First-principles data

Within r²SCAN, the (221) surface plane of Zr2NbGe2 [P4/mbm] is found to have a work function φ of 4.0 eV.

CuIn2AsTe2 [I-4m2] (temperature: 300) was studied in Boltzmann equation in PET-MAD, on a structure that the potential relaxed and DFT didn't (remark: without scattering by electrons), where its bb component of the lattice thermal conductivity tensor at 300 K (BTE with MLIP force constants) equals 9.70 W/m-K and its κph ∥ c (300 K, BTE, ML potential) equals 7.74 W/m-K.

Ho2Nb3Si4 [P2_1/c] was studied in r²SCAN, where its density ρ equals 7.46 g/cm^3, its E_hull (compound itself excluded from the hull) equals -81 meV/atom and its density of states at the Fermi energy equals 0.45 per eV per atom.

Ca7NbSi2N9 [P-1] was studied in HSE06, where its calculated minimum vertical gap between the valence and conduction bands equals 2.46 eV.

Within r²SCAN+U, AgMnF6 [P-1] is found to have a formation energy from the elements of -2.1 eV per atom.

KBa2Al2F11 [I4/mmm] was studied in HSE06, where its calculated Eg equals 9.6 eV.

Within r²SCAN+rVV10, perovskite YGaO3 [Pnma] is found to have a formation energy from the elements of -3.1 eV per atom.

arsenopyrite-type RuSbS was studied in HSE06, where its cell volume per atom equals 18 Å³/atom.

The (310) surface plane of Na2Au [I4/mcm] was studied in r²SCAN, where its surface energy γ equals 0.4 J/m^2.

The (02-21) surface plane of CoCu [R-3m] was studied in r²SCAN, where its work function φ equals 4.6 eV.

Within r²SCAN+rVV10, Cs2SiSe4 [C2/m] is found to have a formation energy from the elements of -1.0 eV per atom.

CaV3O8 [C2/m] was studied in harmonic phonons (r²SCAN, with PBEsol+U's Born charges), where its lowest optical phonon frequency ω_opt(Γ) in r2SCAN (< 0 if imaginary) equals 86 cm^-1, its ω_max(Γ) (r2SCAN, no LO-TO splitting) equals 975 cm^-1, its r2SCAN minimum phonon frequency ω_min over cell-doubling modes (< 0 if imaginary) equals -35 cm^-1, its wavenumber of the largest imaginary mode at the r²SCAN level (written as negative, 0 if absent) equals -35 cm^-1 and its highest frequency in the r²SCAN phonon dispersion equals 1007 cm^-1.